Within transition-state theory on optB88-vdW//r2SCAN+rVV10, bis(ethylcyclopentadienyl)ruthenium adsorbed on a full inhibitor layer of (dimethylamino)trimethylsilane (bound by SiMe3(NMe2) → SiC5H14N* + ½ H2; 2.0 per nm²), less one molecule per cell, on pristine W(110) (1.48 nm² surface unit cell) (remark: not checked against measurements; with estimated vibrations) is found to have an Arrhenius desorption activation energy of the intact molecule at 250 °C of 1.55 eV, a base-10 logarithm of the rate constant for desorption of the intact molecule in s⁻¹ at 150 °C of 0.2, a base-10 logarithm of the rate constant for desorption of the intact molecule in s⁻¹ at 250 °C of 3.8 and a base-10 logarithm of the rate constant for desorption of the intact molecule in s⁻¹ at 350 °C of 6.1.

Within transition-state theory on r2SCAN+rVV10, the reaction Si-O + H2S → Si-SH + H-O of one molecule with one Si-O bond in organosilicate glass (SiCOH) with CH3/Si = 2/3 (Si₂₇C₁₈O₄₅H₅₄ model) (for one 1.63 Å Si–O bond chosen for its low-energy transition state, attacked Si coordinated by 4 O, leaving O by 2 Si, Si–O–Si angle 126°) (remark: not checked against measurements; the glass is a bond-switching model; may be several orders of magnitude too high; no tunnelling or back reaction) is found to have a base-10 logarithm of the unimolecular rate constant in s⁻¹ for reaction of the pre-reactive complex at 25 °C of -17.1 and a log₁₀ k_eff (effective rate per bond in s⁻¹, equilibrium with 1 bar gas, 25 °C) of -18.9.

Within r2SCAN+rVV10, zincblende AlN with 4.17% B cation substitution (fully relaxed Al₄₆B₂N₄₈ supercell, one special quasi-random structure) (remark: not checked against measurements) is found to have an a-axis length of 4.336 Å.

Within r²SCAN, vacancy-mediated migration of Co in Ti [No. 194] (Ti-site substitutional–vacancy pair, vacancy also on the Ti site) (remark: this method missed its lab check on differences between solutes; a lower path may be missing) is found to have a diffusion activation energy at the equilibrium vacancy concentration of 2.98 eV and an activation energy for diffusion with a frozen-in vacancy concentration of 0.64 eV.

Within r²SCAN, the N-for-O substitution in amorphous In-Zn oxide with 2 In to every 1 Zn (O site, first-shell In at 2.10, 2.18, 2.26 and 2.26 Å in the undefected cell) (remark: a learned potential made the glass; not checked against measurements, and a related check on crystals missed; one site in one model) is found to have a (+/−) CTL above the VBM of 0.96 eV.

Within GGA-PBEsol, antisite disorder in Al3Zr [I4/mmm] (D023 structure, long-range order parameter 0.00, where 1 is ordered and 0 random) (remark: the lattice partly rebuilt itself on relaxing; a cell changed shape, which a film might not allow) is found to have a minimum Zr–Zr nearest-neighbor distance of 2.75 Å, a shortest Zr–Al distance of 2.70 Å and a minimum Al–Al nearest-neighbor distance of 2.47 Å.

Within ωB97M-V//ωB97X-D3(BJ), the gas-phase dissociative ionization e⁻ + SiH(OEt)2 → Si(OEt)2 + H⁺ + 2 e⁻ (remark: not checked against measurements) is found to have a thermochemical threshold at 0 K of 15.01 eV.

Within r2SCAN with HSE06 band edges, the Pᵢ defect in CuAu-ordered Ga₀.₅Al₀.₅As (ordered alloy, chemical potentials referenced to the elemental phases) (remark: a lower state may be missing; not checked against measurements) is found to have a ΔHf (EF = E_VBM + Eg/2) of 3.04 eV and a stable charge state q at midgap EF of -1 e.

Within ωB97M-V/SMD//B3LYP-D4, the first transition state for Ge-Sn bond cleavage by F⁻ in the GeSn cluster model GeH₃-SnH₃ in water (3 further explicit waters, etchant at 1 mol/L, direct path with no adduct; at this point: Ge-F forms, Ge-O forms and Ge-Sn breaks) is found to have an IAO-derived charge of the germanium center of 0.86 e and an intrinsic atomic orbital (IAO) charge of the departing tin of -0.25 e.

Within HSE, Ir on Hf's site in monoclinic HfO2 [P21/c] (in its lowest form at each charge) (remark: the spin is unsure; not checked against measurements) is found to have a ΔEf (q = +1, EF = E_VBM) at a hydrostatic volume change ΔV/V0 = -1.5% of -109 meV, a ΔEf (q = +1, EF = E_VBM) at a hydrostatic volume change ΔV/V0 = +1.5% of 99 meV, a change in defect formation energy at -2% biaxial strain in the (001) plane for charge state +1, with the Fermi level at the VBM of -264 meV, a change in defect formation energy at +2% biaxial strain in the (001) plane for charge state +1, with the Fermi level at the VBM of 147 meV, a ΔE^f (q = +1, EF = Ev, σ ∥ [100], ε = -1%) of -44 meV and a ΔE^f (q = +1, EF = Ev, σ ∥ [100], ε = +1%) of 43 meV.

H₂ adsorbed at the bare (100) facet of TiN (not dissociated, surface concentration 0.86E14 cm-2) was studied in r2SCAN+rVV10 (remark: this method missed its lab check), where its energy of adsorption, negative when adsorption is favorable equals -0.17 eV.

Within r2SCAN+rVV10, benzaldehyde adsorbed on a-SiO₂ with a surface OH coverage of 4.1 per nm² (1.45 nm² surface unit cell) (remark: one patch of a glass that a learned potential made; the slab has a lower form) is found to have a nearest-neighbor distance from the molecule's O to surface H of 1.70 Å and a net Bader charge of the adsorbed molecule of 0.08 e.